DFT results

Compound  Space group  Case  Method  Remark  Result
substitutional Cl at the O site in amorphous InGaZnO4 quenched at 3 K/ps  -  threefold O site in the pristine host, with Zn at 1.99 Å and In at 2.03 and 2.05 Å  HSE06 (relaxed in HSE06)  a learned potential made the glass; not checked against measurements; one site in one model  ΔE for filling V_O with ½Cl2 (q = 0 → +1, E_F = E_CBM, negative if favorable) -1.41 eV; ΔE for filling V_O with ½Cl2 (q = +2 → +1, E_F = E_CBM, negative if favorable) -2.34 eV
clean Si(001)-(2×1) with one subsurface Ga atom just below the reaction site  -  reaction SiH2Cl2(g) → SiHCl2* + H* (dissociative adsorption) at the two atoms of one dimer (bare Si and bare Si), 2.36 nm² supercell  transition-state theory on r²SCAN+rVV10  this method missed its lab check on barriers  log10(rate/s⁻¹) per free site from the gas at 1 Torr, 400 °C 2.1; log10(rate/s⁻¹) per free site from the gas at 1 Torr, 600 °C 2.0; log10(rate/s⁻¹) per free site from the gas at 1 Torr, 800 °C 1.9; log10(rate/s⁻¹) per free site from the gas at 1 Torr, 1000 °C 1.9; log10 k (s⁻¹) for barrier crossing from the adsorbed state, 400 °C 11.0; log10 k (s⁻¹) for barrier crossing from the adsorbed state, 600 °C 11.2
isolated neutral Zr–Bi atom pair  -  lowest electronic state found, relative to the separated-atom limit  scalar-relativistic Hartree-Fock  not checked against measurements  energy relative to the separated atoms at R = 0.35 Å 11138.7 eV; energy relative to the separated atoms at R = 0.4 Å 7674.7 eV; energy relative to the separated atoms at R = 0.45 Å 5376.3 eV; energy relative to the separated atoms at R = 0.5 Å 3860.1 eV; energy relative to the separated atoms at R = 0.6 Å 2143.5 eV; energy relative to the separated atoms at R = 0.7 Å 1266.2 eV
non-crystalline In-Zn oxide of metal composition In:Zn = 1:3  -  Zn atom (bonded to 4 O; 2.49 Å from the defect) at an O vacancy holding one H (charge +1; as H on metal; the missing O was bonded to 1 In and 3 Zn; nearest metals Zn at 1.7 Å, In at 2.1 Å, Zn at 2.2 Å, Zn at 2.5 Å and Zn at 3.1 Å)  r2SCAN meta-GGA  not checked against measurements; a learned potential made the glass; without the cell's charged background, about 0.2 eV higher per unit of positive charge; with the core hole its sign may differ  initial-state zinc 1s core-electron binding energy minus its mean value in the film without defects -0.12 eV; initial-state chemical shift of the Zn 1s XPS binding energy from the same atom's defect-free value 0.20 eV
bare Ru(0001)  -  reaction [C2H3O2]* + Hf(NO3)4 → NO3* + [C2H3O2]Hf(NO3)3* at a full inhibitor layer of acetic acid (bound by AcOH → C2H3O2* + ½ H2; 7.6 per nm²), 1.57 nm² cell  r²SCAN+rVV10  an inhibitor lifts off the surface, over an unknown barrier; an unconfirmed saddle  QTAIM charge of the reacting Ru atom at the transition state 0.20 e; QTAIM charge of the reacting Hf atom at the transition state 2.70 e
t-ZrO2  -  interstitial Mn atom, under the most favourable growth conditions for the dopant, Δμ_Mn = 0 eV relative to the elemental phase  r²SCAN with HSE06 band edges  a lower state may be missing; not checked against measurements  formation energy in the +3 charge state with the Fermi level at the valence band maximum -7.59 eV; formation energy in the +2 charge state with the Fermi level at the valence band maximum -4.33 eV; formation energy in the +1 charge state with the Fermi level at the valence band maximum -0.44 eV; formation energy in the 0 charge state with the Fermi level at the valence band maximum 3.77 eV; formation energy in the -1 charge state with the Fermi level at the valence band maximum 9.37 eV
4H-SiC  -  Cl substituting for C, 4H structure, h site of the C sublattice, defect charge +3, 1 × 10^20 defects per cm³, scattering by free carriers omitted, mean over directions  r²SCAN + T-matrix and Boltzmann transport  this method missed its lab check on dopants that give free carriers  lattice thermal conductivity κ_L at 300 K in the mass-only approximation for defect scattering 322 W m⁻¹ K⁻¹
a-Al2O3 with an areal fluorine density of 7.2×10¹⁴ cm⁻²  -  ligand transfer F* + SiCl3(CH3) → Cl* + SiFCl2(CH3), which hands Cl to a top Al atom (originally bonded to 2 O and 2 F), 1.11 nm² supercell  r²SCAN+rVV10  one patch of a glass that a learned potential made; the surface is metastable, as it has a lower form  r(Cl–Al) for the newly formed bond, product 2.08 Å
the reaction Al(C2H5)3Cl* → Al(C2H5)2Cl* + C2H5* on Al/Co-terminated CoAl(110)  -  -  RPBE//rev-vdW-DF2  this method puts whole depositions too far uphill  energy of reaction with all species adsorbed separately -1.04 eV
bilayer of α-In2Se3-type In2S3 (fourfold side down) in AbBcA BcCaB stacking  -  sites labeled bottom to top, uppercase for anions and lowercase for cations  rev-vdW-DF2  not checked against measurements; rough, as the gap is nearly or fully closed; a layer's own planes slip at some shifts, so it may keep its form only by symmetry  potential step ΔV (upper minus lower vacuum) -2562.0 mV; rigid-layer shear mode frequency 16.1 cm⁻¹; interlayer breathing mode frequency in the rigid-layer approximation 24.8 cm⁻¹
periclase (MgO)  -  P substituting for O, charge +2, spin 1/2, about C2 symmetry, nucleus: O with 6 Mg at 2.09 to 2.18 Å, 2.84 Å from the atom with the most spin, mean of 2 alike  HSE06 hybrid DFT  this charge is never the stable one  p-orbital spin population in the atom's PAW sphere 0.029 electrons
bare Mo(110)  -  full inhibitor layer of (diethylamino)trimethylsilane (bound by SiMe3(NEt2) → C4H10N* + SiC3H9*), 1.54 nm² cell, 1.3 molecules per nm²  r²SCAN+rVV10  this method missed its lab check on layers' densities and losses  average energy change of the reaction per molecule -2.64 eV; reaction energy for re-adsorption of the most weakly bound molecule -2.54 eV
Sc-doped polar orthorhombic (Pca2_1) ZrO2 with Sc on 6.25% of cation sites, compensating vacancies on 1.56% and uncompensated vacancies on 1.56% of the O sites  -  fully relaxed at zero stress, one Zr30Sc2O62 special quasirandom structure, uniform switching path that exchanges the polar and spacer layers  r²SCAN+rVV10  not checked against measurements  polarization reversal barrier 34.4 meV per formula unit; total energy change on polarization reversal with the dopant configuration frozen 9.2 meV per formula unit; switched charge density along c divided by two (P_s) 53.1 μC/cm²
C40 TaSi2  No. 180  -  r2SCAN meta-GGA  not checked against measurements  ballistic-limit conductance per cross-sectional area, current crossing the (0001) plane 0.342 ×10¹⁵ S/m²; ballistic-limit conductance per cross-sectional area, current crossing the (10-10) plane 0.363 ×10¹⁵ S/m²; ballistic-limit conductance per cross-sectional area, current crossing the (11-20) plane 0.379 ×10¹⁵ S/m²; ballistic-limit conductance per cross-sectional area, current crossing the (10-11) plane 0.388 ×10¹⁵ S/m²; orientation-averaged ballistic conductance per unit area 0.380 ×10¹⁵ S/m²
gas-phase ion-pair formation e⁻ + SnH2(PMe3) → SnH(PMe3)⁺ + H⁻ + e⁻  -  -  CCSD(T)//ωB97X-D3(BJ)  not checked against measurements  reaction threshold energy from thermochemistry at 0 K 7.88 eV
2H-MoTe2  P63/mmc  Si on Mo's site  DD-RSH-CAM  -  minimum Si–Te interatomic distance in charge state +1 2.60 Å; off-center distance of the Si dopant, charge state +1 1.17 Å; minimum Si–Te interatomic distance in charge state 0 2.60 Å; off-center distance of the Si dopant, charge state 0 1.00 Å; minimum Si–Te interatomic distance in charge state -1 2.60 Å; off-center distance of the Si dopant, charge state -1 0.93 Å
polar orthorhombic (Pca21) HfO2 with uncompensated vacancies on 4.69% of the O sites  -  stress-free, Hf32O61 cell  HSE06 hybrid DFT  not checked against measurements  mean static dielectric constant at fixed strain 21.1; mean optical dielectric constant 4.94; static relative permittivity ε_r along the long axis a at constant strain 19.0; low-frequency dielectric constant along [010], clamped cell 22.8; polar-axis (c) static dielectric constant, strain-clamped 21.5
Cu2O(100) with bridging OH at an areal density of 5.6/nm², standing in for copper's native oxide  -  reaction O-H* + Hf(NMe2)4 → O-Hf(NMe2)3* + HNMe2 (Hf(NMe2)4 = tetrakis(dimethylamido)hafnium) at a full inhibitor layer of aniline (bound by aniline + OH* → C6H6N* + H2O; 4.2 per nm²), 1.43 nm² surface unit cell, gas-phase pressure of 10 Pa  transition-state theory on HSE06-D3(BJ)//r²SCAN+rVV10  not checked against measurements; from a constrained structure, not a true saddle; with estimated vibrations  log10 of the forward rate constant from the adsorbed state (s⁻¹) at 250 °C -36.1
anatase (TiO2)  -  V_O-mediated C_O diffusion, path: the lowest for long-range travel along one line, charge 0  DFT (PBEsol)  a rival form or path lies close; not checked against measurements  pressure derivative of the migration barrier, dE_m/dP 0.6 Å3; ∂E_m/∂ε_biax in the (001) plane, tensile strain positive -29 meV/%; lowest (signed) strain coefficient of the migration energy among orientations, under uniaxial tension along [100] -60 meV/%; max. dE_m/dε over orientations (uniaxial stress ∥ [100], tensile ε > 0) 36 meV/%
adlayer of IrCp on Ir(111)  -  supercell area of 1.61 nm²  rev-vdW-DF2  not checked against measurements  mean formation energy per adsorbate at 4.3 per nm², against Ir(s), CH4(g) and H2(g) 5.35 eV
interstitial Al in amorphous LaAlO3  -  q = +3, mean over supercells  HSE06 on r²SCAN geometries  not checked against measurements; a learned potential made the glass; a lower path may be missing  overall barrier to travel 10 Å from the most stable position 3.64 eV
reaction MoH2Cp2(g) + 3 SiH2I2(g) → MoSi2(s) + SiI2(g) + 5 C2H2(g) + 4 H2(g) + 4 I(g)  -  -  r²SCAN+rVV10//rev-vdW-DF2  this method missed its lab check, putting depositions too far uphill  reaction energy from total electronic energies 18.30 eV; reaction free energy at 200 °C with each gas at 1 bar 11.34 eV; reaction free energy at 300 °C with each gas at 1 bar 10.02 eV; reaction free energy at 400 °C with each gas at 1 bar 8.68 eV
rock-salt AlN co-doped with 16.7 at.% Ca and 16.7 at.% Si (cation basis)  -  cell and ions relaxed to zero stress, single Al32Ca8Si8N48 SQS cell  r²SCAN+rVV10  -  effective coordination number of N 4.0; d_mean(N), bond length 1.957 Å
5-layer stack of BN in Ab Ca Ab Ca Ab stacking  -  sites labeled bottom to top, uppercase for anions and lowercase for cations  rev-vdW-DF2 with spin-orbit coupling  not checked against measurements  VBM at K relative to the vacuum level above -5.945 eV; layer-resolved VBM weight (layer 1, numbered bottom to top) 0.00 %; layer-resolved VBM weight (layer 2, numbered bottom to top) 50 %; layer-resolved VBM weight (layer 3, numbered bottom to top) 0.00 %; layer-resolved VBM weight (layer 4, numbered bottom to top) 50 %; layer-resolved VBM weight (layer 5, numbered bottom to top) 0.00 %